Simulation summary

Task: estimate the DFT (r2SCAN) result for an O atom (bonded to 3 In; 3.19 Å from the defect) at an O vacancy holding one H (charge -1; as H on metal; the missing O was bonded to 1 In, 1 Ga and 2 Zn; nearest metals Ga at 1.8 Å, Zn at 2.1 Å, In at 2.4 Å, Zn at 2.7 Å and Ga at 3.2 Å) in amorphous In-Ga-Zn oxide (In:Ga:Zn = 3:2:1) (remark: such values missed their lab check; a learned potential made the glass; it may ionize in a larger cell; metals trap two of the electrons, and in HSE06 such forms are almost never as stable as charge +1).
Answer: C_Q(¹⁷O) 5.49 MHz and quadrupolar asymmetry parameter ηQ 0.38